[GGA-PBEsol] CsUAuTe3 (Cmcm): near-Fermi-level density of states (DOS, window half-width ≈ 0.4 eV) = 1.059 states/eV per atom, spin polarization ratio near the Fermi energy = 98.96 %, highest spin moment of any atom = 2.037 μ_B
[GGA-PBEsol] Ca2MgCu3Sn4 (C222), Li at the Ca position (Li(Ca)), 1 of 6 replaced: near-Fermi-level density of states (DOS, window half-width ≈ 0.4 eV) = 0.378 states/eV per atom
[r²SCAN] KMnCl3 (P21/m), neutral F interstitial, 30-atom cell (remark: not the ground state): maximum host-atom displacement Δr_max = 2.283 Å
[TPSS] UV2 (Fd-3m), neutral U vacancy defect (Va(U)), vanadium-rich, 24 atoms/cell (remark: doubtful: it includes the strain energy of another functional's geometry): energy of formation = 5.32 eV
[HSE] Cs2UI4Br2 (I4/mmm): calculated bandgap = 2.73 eV
[WC] akimotoite (MgSiO3), Hf at the Mg position (Hf(Mg)), 1 of 14 replaced: total spin moment ms of the cell = 2 μ_B
[HSE] Rb2K2OBr2 (I4/mmm), neutral interstitial K (K(i)), 35-atom cell, μi = μi(pure element) (remark: doubtful: it includes the strain energy of another functional's geometry): energy of formation = 1.82 eV
[GGA-PBEsol] Th2N2Se(11-20) surface (P-3m1), 4.0-Å-thick slab: VBM depth below vacuum = 4.07 eV
[HISS] SrCrMn2F8(100) surface (Cmmm), 10.5-Å-thick slab (remark: not the ground state): VBM depth below vacuum = 6.09 eV
[GGA-PBEsol] Hf2TiN (Immm): transverse wave speed cT in a polycrystalline solid = 2.790 km/s, θD from the mean sound velocity = 368.1 K
[GGA-PBEsol] Mg6ZnIn2 (P-62m): near-Fermi-level density of states (DOS, window half-width ≈ 0.2 eV) = 0.449 states/eV per atom
[PET-OMat-S (machine-learned potential)] CoNi3Cu2 (Pmn2_1): average volume per atom = 11.1 Å^3/atom
[r²SCAN] Ti4AuInC2(11-20) surface (P-6m2), 6.1-Å-thick slab: near-Fermi-level density of states (DOS, window half-width ≈ 0.2 eV) = 0.601 states/eV per atom
[r²SCAN+SOC] TaRh6Pt5 (Cmmm), neutral Pt vacancy (site 2 of 3), 36-atom cell: near-Fermi-level density of states (DOS, window half-width ≈ 0.4 eV) = 1.079 states/eV per atom
[GGA-PBEsol] Sc6SiTe5 (C2/m): near-Fermi-level density of states (DOS, window half-width ≈ 0.4 eV) = 0.523 states/eV per atom
[r²SCAN] Pd3Pt2NiGe3 (Pm), Si at the Pt position (Si(Pt)) (4-fold site), 1 of 8 replaced: unit cell dimension a = 6.355 Å, lattice parameter b = 3.620 Å, cell length c = 6.734 Å, per-atom volume change ΔV/V0 = 0.821 %
[PET-MAD-S 1.6 (machine-learned potential)] MgSc2Pd4Sn (R-3m): elastic tensor component C44 = 26.73 GPa, ν_VRH = 0.366, polycrystalline longitudinal sound velocity = 4.344 km/s, transverse wave speed cT in a polycrystalline solid = 1.999 km/s, θD from the mean sound velocity = 259.9 K
[HSE] In4GaScN6 (Pmm2): average volume per atom = 14.6 Å^3/atom
[GGA-PBEsol] Au4In (I4/m), (100) surface, 6.6 Å film: calculated bandgap = 0.00 eV
[PET-OMAD-S (machine-learned potential)] Sn3Ge2Si(010) surface (Cm), H-passivated thin film, t = 4.3 Å: γ (relative to bulk and molecular H2) = 0.359 J m-2
[HSE] Sc2InN3 (P4/nmm): calculated widest band gap in the vicinity of the Fermi level = 1.260 eV, calculated energy gap between occupied and unoccupied states = 1.260 eV
[r²SCAN] SrZnIn2Sn(100) surface (I4mm), 7.1-Å-thick slab: surface formation energy = 0.58 J m-2
[r²SCAN+rVV10] CoNiCu3Al5(110) surface (P4mm), 4.1-Å-thick slab: calculated bandgap = 0.00 eV
[GGA-PBEsol] Cd3Hg2S4Se (I-4m2), (100) surface, 4.2 Å film: surface formation energy = 0.28 J m-2